First-principles data

When an O atom (neighbours Ga at 1.87 Å (which has 4 O), Ga at 1.89 Å (4 O), Zn at 2.10 Å (4 O); 2.52 Å from the defect) at an O vacancy with one H 3.9 Å away (charge -1; as H on metal; the missing O was bonded to 2 Ga and 1 Zn; the metals nearest to the vacant site are Zn at 1.2 Å, Ga at 1.8 Å, Ga at 2.2 Å, Zn at 3.1 Å and Zn at 3.6 Å) in amorphous In-Ga-Zn oxide (In:Ga:Zn = 1:3:2) is calculated with r2SCAN (remark: not checked against measurements; a learned potential made the glass; metals trap two of the electrons, and in HSE06 such forms are almost never as stable as charge +1; includes a lasting rearrangement of the glass; without the cell's charged background, about 0.2 eV higher per unit of positive charge; with the core hole its sign may differ), the ΔEB(O 1s, initial state) with respect to the pristine-film O average is 0.16 eV and the initial-state chemical shift of the O 1s XPS binding energy from the same atom's defect-free value is 0.96 eV.

We ran PBEsol on the band of the O-H stretch of weakly hydrogen-bonded OH bonded to Si (one mode per cell) at the reacting site before the step O-HfCl3* + H → O-HfCl2* + HCl (earlier: HfCl4 binds at O-H and loses Cl as HCl) on α-cristobalite SiO2(101) slab bearing 4.9 single silanols (≡Si-OH) per square nanometer of surface (simulation cell of 1.6 nm²) (remark: such values missed their lab check in r2SCAN+rVV10) and found that its harmonic vibrational frequency is 3578 cm^-1.

We ran r2SCAN on S on O's site next to a vacancy of O in HfSiO4 (I41/amd) (in the lowest form on its migration path) (remark: not checked against measurements) and found that its relaxation volume for q = +2, EF at the VBM is 9.3 Å^3 and its charge-state +2 relaxation volume, Fermi level pinned to the conduction band edge is 17.3 Å^3.

We ran RPBE on r²SCAN geometries on vacancy-mediated migration of sodium in tetragonal NbAl3 (I4/mmm) (Al-site substitutional–vacancy pair, vacancy also on the Al site) (remark: the same calculation in r2SCAN missed its lab check; an upper bound) and found that its activation energy of diffusion at a fixed vacancy concentration is 1.30 eV.